Simulation summary

With PET-OMat-S (machine-learned potential), we obtain for half-Heusler ZrNiGe in F-43m a compression modulus of 139 GPa.
With rev-vdW-DF2, we obtain for a 2D sheet of MoS2 (180°-twisted bilayer, S-on-Mo stacking) an ionisation energy of 5.64 eV.
With PET-OMAD-S (machine-learned potential), we obtain for CdHgZn2S2Se2 in P3m1 (3 + 3 superlattice) an atomic volume of 23.6 Å³/atom.
With GGA-PBEsol, we obtain for rhombohedral HgHfO3 in R-3c an E_f of -2.26 eV per atom.
With r2SCAN+D3(BJ), we obtain for a 2D sheet of CdBr2 (bilayer, parallel stacking, Br over Cd) an ionisation energy of 7.58 eV.
With MACE-MPA-0 (machine-learned potential), we obtain for trigonal Ni2SnBi in P-3m1 ((2+2) SL) an E_f of -0.12 eV per atom.
With r²SCAN, we obtain for La2Pt2SiGe in Imm2 (1 + 1 superlattice) an avg. distance from Si to its 3 NNs of 2.403 angstrom.
Experiment gives GaAs (ZnS type, F-43m) a band gap of 1.35 eV (298 K). With PW91, we obtain for wurtzite GaAs in P6_3mc (remark: doubtful: the gap is so narrow that the bands may be crossed or inverted) a calculated VBM–CBM gap of 0.11 eV.